Computed values

Within LC-ωPBE-D3(BJ)/SMD//B3LYP-D4 with no outer waters and a literature proton hydration energy, the aqueous half-reaction [GeCl(OH)3] + 2 e⁻ ⇌ [GeOCl(OH)]²⁻ + H2O (remark: the same calculation in ωB97M-V/SMD missed its lab check; the method's mean absolute error on like measurements is 0.44 V) is found to have a standard electrode potential vs SHE of -1.23 V.
Within r2SCAN-D4/SMD//B3LYP-D4 with 12 explicit outer waters, the aqueous [TiOCl₂(H₂O)₃]/[TiCl₂(OH)(H₂O)₃] couple, [TiOCl₂(H₂O)₃] + H⁺ + e⁻ ⇌ [TiCl₂(OH)(H₂O)₃] (remark: the method's mean absolute error on like measurements is 0.30 V) is found to have a standard electrode potential vs SHE of -0.34 V.
Within r2SCAN-D4/SMD//B3LYP-D4 with no outer waters and a literature proton hydration energy, the aqueous half-reaction [Cu(HO2)(H2O)5]²⁺ + e⁻ ⇌ [Cu(HO2)(H2O)4]⁺ + H2O (ligand, in any protonation state: peroxide) (remark: the same calculation in ωB97M-V/SMD missed its lab check; the method's mean absolute error on like measurements is 0.26 V; a ligand is largely a radical, so the oxidation state is only formal) is found to have a standard electrode potential vs SHE of 1.52 V.
Within PBE0-D3(BJ)/SMD//B3LYP-D4 with 12 explicit outer waters, the redox pair [WOCl(OH)₃(H₂O)]⁻ (oxidized form) / [WCl(OH)₅]²⁻ (reduced form) in aqueous solution (remark: the method's mean absolute error on like measurements is 0.19 V) is found to have a standard electrode potential vs SHE of -1.32 V.
the aqueous half-reaction [Cu(HO2)(H2O2)(O2)(H2O)] + H2O + e⁻ ⇌ [Cu(HO2)3(H2O)2]⁻ (ligand, in any protonation state: peroxide) was studied in r2SCAN-D4/SMD//B3LYP-D4 with 12 explicit outer waters (remark: the method's mean absolute error on like measurements is 0.30 V; a ligand is largely a radical, so the oxidation state is only formal; a species may have a lower form; a species often fell apart among outer waters), where its standard electrode potential vs SHE equals 0.65 V.
the reduction of aqueous [GeCl₂(OH)₂(H₂O)] by 2 electrons and 2 H⁺ to give [GeCl₂(H₂O)] and 2 H₂O was studied in PBE0-D3(BJ)/SMD//B3LYP-D4 with no outer waters (remark: the same calculation in ωB97M-V/SMD missed its lab check; the method's mean absolute error on like measurements is 0.38 V), where its standard electrode potential vs SHE equals 0.04 V.